First-principles data

We ran PBEsol ΔSCF on r2SCAN geometries on a gallium–sulfur defect pair (Ga(Si)–S(Si)) in silicon-I (charge +1, atom: Ga with 3 Si at 2.37 Å and 1 S at 2.64 Å, part of the defect) (remark: such values missed their lab check, which had only other elements; one k-point can split like atoms by about 0.3 eV) and found that its Ga 2p core-level binding energy shift relative to substitutional Ga on the Si site in charge state -1 is 1.26 eV. When a C atom (bonded to H and 2 C; one of 2 alike) of intact adsorbed Mo(C6H6)2 on bare (0001)-oriented ruthenium surface (θ = 0.99 nm⁻²) is calculated with RPBE ΔSCF on r2SCAN+rVV10 geometries (remark: its lab check passed, but had no case like this; partly dissociated, with a bond stretched by over 18%; at best metastable, as a reacted form is lower), the EB(C 1s) (EF = 0, calibrated to one experimental line) is 284.28 eV.